First-principles data

At the DFT (LDA) level, an atomically thin sheet of SnS₂ (bilayer, 180° twist, S above subsurface S) shows a bilayer binding energy of 0.173 J/m2.
At the r2SCAN+rVV10 level, ZrLu (No. 187) (superlattice with 1/1 periodicity) shows a density of states within about 0.4 eV of the Fermi energy of 1.158 states/eV per atom.
According to DFT-PBE, VAl₂SbO₈ (No. 156) (superlattice with 1/1 periodicity) has a me* of 0.97 mₑ.
According to DFT-PBE, HfZrTi2Ge4 (Pmm2) (1 + 1 superlattice) has a density of states within about 0.4 eV of the Fermi energy of 0.537 states/eV per atom.
At the MS2 level, an atomically thin sheet of MoS₂ (bilayer, 180° twist, S above a hollow site) shows an ionization potential of 5.61 eV.
According to MACE-MPA-0 (machine-learned potential), ZnCdTe2 (P3m1) (2 + 2 superlattice) has a volume of 33.2 A^3/atom.
At the r2SCAN+rVV10 level, an atomically thin sheet of FeBr₂ (two monolayers in the same orientation, bromine above bromine) shows a vacuum work function of 5.25 eV.
Experiment gives HCdOCl (P63mc) a formation enthalpy of -119 kcal/mol (298 K). At the DFT-PBE level, HCdOCl (No. 186) shows a ΔHf of -1.10 eV/atom.
At the DFT-PBEsol level, NiCoGeSi (No. 25) shows a volume of 11.8 A^3/atom.
According to DFT (LDA), an atomically thin sheet of In₂SeS (double layer, interlayer rotation 180°, Se at the S top site) (remark: doubtful) has a CBM depth below vacuum of 5.24 eV.
At the PBE+D4 level, BaAl4 (I4/mmm) shows a density of states within about 0.4 eV of the Fermi energy of 0.283 states/eV per atom.
According to PBE+D3, an atomically thin sheet of InTe (two stacked monolayers, same orientation, tellurium over hollow sites) has a CBM depth below vacuum of 4.03 eV.
According to DFT-PBEsol, L10 PtPd (superlattice with 1/1 periodicity) (remark: doubtful) has a density of states within about 0.4 eV of the Fermi energy of 1.517 states/eV per atom.
At the r2SCAN+D3(BJ) level, an atomically thin sheet of GaSb (two monolayers in the same orientation, antimony above antimony) shows a vacuum work function of 4.44 eV.
At the PET-OMat-S (machine-learned potential) level, Ni₂SbAs (No. 187) shows a volume of 16.0 A^3/atom.
At the PET-OMAD-S (machine-learned potential) level, SnKSb (No. 186) shows an incompressibility of 22 GPa.
At the PET-OMat-S+D3(BJ) (machine-learned potential) level, Zn₃CdS₂Te₂ (No. 156) shows a volume of 25.1 A^3/atom.
At the PET-MAD-S 1.6 (machine-learned potential) level, LaPd2Ga2 (P4/nmm) shows a volume of 19.6 A^3/atom.
According to DFT-PBE, HfZrMo2N4 (P-6m2) (2 + 2 superlattice) has a ρ of 9.654 g/cm^3, an average nearest-neighbor distance of 2.210 angstrom, an a of 2.964 angstrom, a lattice parameter c of 23.40 angstrom, a mean nearest-neighbour (NN) distance of hafnium for a coordination number of 6 of 2.317 angstrom and a mean nearest-neighbour (NN) distance of zirconium for a coordination number of 6 of 2.358 angstrom.
At the MACE-MPA-0 (machine-learned potential) level, Y2TaNbO8 (P2) (1 + 1 superlattice) shows a ΔHf of -3.35 eV/atom.
According to DFT-PBEsol, NiCoSi₂Ge₂ (No. 123) (superlattice with 2/2 periodicity) has a density of states within about 0.4 eV of the Fermi energy of 0.274 states/eV per atom.
At the DFT-PBE level, Hf2MoWN4 (P-6m2) (2 + 2 superlattice) shows a calculated electronic band gap of 0.00 eV.
At the PBE+D3 level, GaAlIn₄N₆ (No. 7) (superlattice with 2/2 periodicity) (remark: doubtful: it includes the strain energy of another functional's geometry) shows a ΔHf of -0.24 eV/atom.
At the DFT-PBEsol level, Ru₂NbTi (No. 123) shows a volume of 14.7 A^3/atom.